{"formula": "RbPO3 (rubidium polyphosphate)", "sg": "P2_1/c, monoclinic", "xc": "r2SCAN", "bulk modulus B [GPa]": 29}
{"formula": "Hf6Nb2Mn11", "sg": "R-3m, rhombohedral", "case": "u: 5.7, double counting: fixed, bands: r2scan, kelvin: 600", "xc": "r²SCAN+DMFT at 600 K with U = 5.7 eV and a fixed double counting, paramagnetic", "Eg (DMFT, paramagnetic) [eV]": 0.0, "largest long-lived local moment along one axis in paramagnetic DMFT [Bohr magnetons]": 1.04, "maximum instantaneous local moment along a single axis (DMFT) [Bohr magnetons]": 2.31}
{"formula": "Sr2IrSiSe6", "sg": "P-1, triclinic", "xc": "r2SCAN", "theoretical density [g/cc]": 5.44, "energy relative to competing phases [meV per atom]": 60, "atomization energy per atom [eV atom⁻¹]": 4.25}
{"formula": "Cu2FeF6", "sg": "P-1, triclinic", "xc": "r²SCAN+U", "calculated lowest direct bandgap [eV]": 0.47}
{"formula": "CBi2", "sg": "Fmmm, orthorhombic", "xc": "r²SCAN+rVV10", "mean atomic volume [Å^3/atom]": 30.1}
{"formula": "ThCuAsSe", "sg": "P21/c", "xc": "r2SCAN", "calculated lowest direct bandgap [eV]": 0.79}
{"formula": "Ti5Mn2Pd3", "sg": "R-3m", "case": "(11-23) surface", "xc": "r2SCAN", "γ_surf [J/m^2]": 1.79}
{"formula": "Mg3NTe2", "sg": "P-3m1, trigonal", "xc": "r²SCAN+rVV10", "formation enthalpy [eV atom⁻¹]": -0.65}